Simulation summary

Calculations on an As vacancy near the interface of Al2O3 on cation-terminated In0.5Ga0.5As(001) (4.9 Å into the In0.5Ga0.5As from interface 1, the upper cation-terminated (001) face of In0.5Ga0.5As against Al2O3, at a site bonded to 2 Ga + 2 In) with DFT-HSE06 (remark: one site in one model; one charge is only metastable; includes a wider rearrangement of the stack; not converged with the cell's size; this method missed its lab check) yield a defect transition level (0/-1) above E_V of In₀.₅Ga₀.₅As of 0.70 eV, a conduction band minimum of In₀.₅Ga₀.₅As minus the (0/-1) charge transition level of -0.18 eV, a (0/-1) charge transition level above the VBM of amorphous Al₂O₃ of 3.09 eV and a trap level (0/-1) below E_C of a-Al₂O₃ of 2.35 eV.